Computed values

Q: What does GGA-PBEsol give for the (0001) KMo$_{3}$Te$_{3}$ surface (space group P6$_{3}$/m) (11.4 Å film)?
A: The electron work function is 4.41 eV.